Computed values

hybrid DFT (HSE06) predicts that a vacancy on the Si site near the SiO₂-on-4H-SiC(11̄00) interface (in 4H-SiC, 3.7 Å from interface 1, site coordinated by 4 C) (remark: one site in one model; this method missed its lab check) has an ε_vert(-2 → -3) − E_VBM of 4H-SiC of 3.22 eV, an E_relax after vertical transition (-2 → -3) of 0.36 eV, an ε_vert(-3 → -2) − E_VBM of 4H-SiC of 2.50 eV, an E_relax after vertical transition (-3 → -2) of 0.35 eV and a mass-weighted displacement ΔQ between charge states -2 and -3 of 0.9 amu^½ Å.